monoclinic ZrO2 in P2_1/c, Si–F defect pair (Si_Zr–F_O), charge 0, spin 1/2, on the O site with 4 Zr at a mean 2.21 Å, about C1 symmetry, nucleus: O with 1 Si at 1.67 Å and 2 Zr at 2.13 to 2.20 Å, 1.67 Å from the atom with the most spin; HSE06 (remark: this charge is never the stable one); isotropic ¹⁷O hyperfine coupling a -55.3 MHz; axial ¹⁷O hyperfine coupling b (A∥ = a + 2b) -10.1 MHz; quadrupole coupling eQVzz/h of ¹⁷O -2.91 MHz; field-gradient asymmetry η 0.56; net spin on the atom (in its Voronoi cell) 0.061 electrons; net s spin on the atom (in its PAW sphere) 0.006 electrons
corundum (Al2O3), La–La defect pair (La_Al–La_Al), charge +1, spin 1/2, about C1 symmetry, nucleus: O with 3 Al at 1.87 to 1.97 Å and 1 La at 2.64 Å, with the most spin; HSE06; isotropic ¹⁷O hyperfine coupling a -57.3 MHz; axial ¹⁷O hyperfine coupling b (A∥ = a + 2b) -80.7 MHz; quadrupole coupling eQVzz/h of ¹⁷O -7.49 MHz; field-gradient asymmetry η 0.35; net spin on the atom (in its Voronoi cell) 0.492 electrons; net s spin on the atom (in its PAW sphere) 0.011 electrons
ordered Hf0.5Zr0.5O2 in Pc, Mg–C defect pair (Mg_Hf–C_O), polar orthorhombic phase, Hf and Zr in alternate (001) planes, charge +1, spin 1/2, on the O site with 2 Hf and 1 Zr at a mean 2.11 Å, about C1 symmetry, nucleus: O with 1 Mg at 2.03 Å, 2 Zr at 2.15 to 2.17 Å and 1 Hf at 2.22 Å, 3.22 Å from the atom with the most spin; DD-PBE0 on HSE06 geometries (remark: this charge is never the stable one); isotropic ¹⁷O hyperfine coupling a -8.22 MHz; axial ¹⁷O hyperfine coupling b (A∥ = a + 2b) -2.10 MHz; quadrupole coupling eQVzz/h of ¹⁷O 1.36 MHz; net spin on the atom (in its Voronoi cell) 0.019 electrons
monoclinic HfO2 in P2_1/c, Y–Ta defect pair (Y_Hf–Ta_Hf), charge -1, spin 1/2, about C1 symmetry, nucleus: O with 3 Hf at 2.11 to 2.28 Å and 1 Ta at 2.21 Å, 2.21 Å from the atom with the most spin; DD-PBE0 on HSE06 geometries; isotropic ¹⁷O hyperfine coupling a 0.32 MHz; axial ¹⁷O hyperfine coupling b (A∥ = a + 2b) -3.93 MHz; net spin on the atom (in its Voronoi cell) 0.040 electrons
hafnon (HfSiO4), Mn substitutional on Hf, charge -2, spin 5/2, about D2d symmetry, nucleus: O with 1 Si at 1.63 Å and 2 Hf at 2.07 to 2.33 Å, 4.57 Å from the atom with the most spin, mean of 4 alike; HSE06; isotropic ¹⁷O hyperfine coupling a -0.39 MHz; axial ¹⁷O hyperfine coupling b (A∥ = a + 2b) -0.14 MHz; quadrupole coupling eQVzz/h of ¹⁷O -2.85 MHz; field-gradient asymmetry η 0.68; net spin on the atom (in its Voronoi cell) 0.002 electrons; net p spin on the atom (in its PAW sphere) 0.001 electrons
MgO in Fm-3m, F on O's site next to Ga on Mg's site, charge +1, spin 1/2, about C4v symmetry, nucleus: O with 6 Mg at 2.07 to 2.11 Å, 4.66 Å from the atom with the most spin, mean of 4 alike; r²SCAN on HSE06 geometries (remark: this charge is never the stable one; in a test radical the isotropic part was over 25% off the all-electron value); isotropic ¹⁷O hyperfine coupling a -4.37 MHz; axial ¹⁷O hyperfine coupling b (A∥ = a + 2b) -0.39 MHz
rutile SnO2 in P42/mnm, Mo on Sn's site, charge +1, spin 1/2, about D2h symmetry, nucleus: O with 1 Mo at 1.99 Å and 2 Sn at 2.10 to 2.11 Å, 1.99 Å from the atom with the most spin, mean of 4 alike; PBEsol on HSE06 geometries; isotropic ¹⁷O hyperfine coupling a -3.80 MHz; axial ¹⁷O hyperfine coupling b (A∥ = a + 2b) -2.88 MHz; quadrupole coupling eQVzz/h of ¹⁷O 3.51 MHz; net spin on the atom (in its Voronoi cell) 0.025 electrons
alpha-quartz SiO2, Cd substitutional on Si, charge +1, spin 3/2, about C1 symmetry, nucleus: O with 1 Si at 1.59 Å and 1 Cd at 2.02 Å, 2.58 Å from the atom with the most spin; PBEsol on HSE06 geometries (remark: a lower, rearranged state exists); isotropic ¹⁷O hyperfine coupling a -14.3 MHz; axial ¹⁷O hyperfine coupling b (A∥ = a + 2b) -10.1 MHz; quadrupole coupling eQVzz/h of ¹⁷O 2.72 MHz; net spin on the atom (in its Voronoi cell) 0.235 electrons
C-type Y2O3, Cu substitutional on Y, charge -1, spin 1/2, on the Y site with 6 O at a mean 2.28 Å, about C1 symmetry, nucleus: O with 1 Cu at 2.07 Å and 3 Y at 2.28 to 2.37 Å, 2.07 Å from the atom with the most spin, mean of 2 alike; PBEsol on HSE06 geometries; isotropic ¹⁷O hyperfine coupling a -30.7 MHz; axial ¹⁷O hyperfine coupling b (A∥ = a + 2b) -15.3 MHz; quadrupole coupling eQVzz/h of ¹⁷O -3.86 MHz; net spin on the atom (in its Voronoi cell) 0.098 electrons
monoclinic Ga2O3, Ga–N defect pair (Ga_i–N_O), charge +1, spin 1/2, on the O site with 3 Ga at a mean 1.87 Å, about Cs symmetry, nucleus: O with 4 Ga at 1.89 to 2.18 Å, 3.06 Å from the atom with the most spin; r²SCAN on HSE06 geometries (remark: this charge is never the stable one; in a test radical the isotropic part was over 25% off the all-electron value); isotropic ¹⁷O hyperfine coupling a -69.3 MHz; axial ¹⁷O hyperfine coupling b (A∥ = a + 2b) -8.57 MHz
wurtzite ZnO in P63mc, S on O's site next to a vacancy of Zn, charge +1, spin 1/2, about C1 symmetry, nucleus: O with 3 Zn at 1.94 to 1.96 Å, 2.44 Å from the atom with the most spin; PBEsol on HSE06 geometries; isotropic ¹⁷O hyperfine coupling a -80.3 MHz; axial ¹⁷O hyperfine coupling b (A∥ = a + 2b) -37.5 MHz; quadrupole coupling eQVzz/h of ¹⁷O -2.35 MHz; net spin on the atom (in its Voronoi cell) 0.245 electrons
alpha-quartz GeO2 in P3121, Y on Ge's site next to a vacancy of O, charge 0, spin 1/2, about C1 symmetry, nucleus: O with 2 Ge at 1.74 to 1.76 Å, 3.36 Å from the atom with the most spin; DD-PBE0 on HSE06 geometries (remark: this charge is never the stable one); isotropic ¹⁷O hyperfine coupling a -7.92 MHz; axial ¹⁷O hyperfine coupling b (A∥ = a + 2b) -2.30 MHz; quadrupole coupling eQVzz/h of ¹⁷O -7.54 MHz; net spin on the atom (in its Voronoi cell) 0.020 electrons